Calculated properties

When an O atom (bonded to 1 Ga and 3 Zn; 2.84 Å from the defect) at an O vacancy (charge 0; the missing O was bonded to 1 In, 2 Ga and 1 Zn; nearest metals Ga at 1.6 Å, Ga at 1.7 Å, Zn at 1.8 Å, In at 2.8 Å and Ga at 3.2 Å) in amorphous multicomponent oxide with In, Ga and Zn cations in a mole ratio of 1:3:6 is calculated with r2SCAN meta-GGA (remark: not checked against measurements; a learned potential made the glass; with the core hole its sign may differ), the initial-state O 1s binding-energy shift (relative to its element's mean in the defect-free film) is 0.59 eV and the initial-state O 1s binding-energy shift (relative to the same atom without the defect) is -0.05 eV. We ran one-shot HSE06 on r²SCAN+rVV10 orbitals and geometries on a slab model of the monoclinic HfO2 (101) surface (P21/c, free-standing, 3 cation layers) (no adsorbates) (remark: not checked against measurements; the film left that phase as it relaxed, and what it became depends on the search) and found that its excess energy per surface area (mean of both faces, relative to the crystal) is 1.401 J/m² and its energy relative to the bulk monoclinic (P21/c) phase is 1190.4 meV per cation.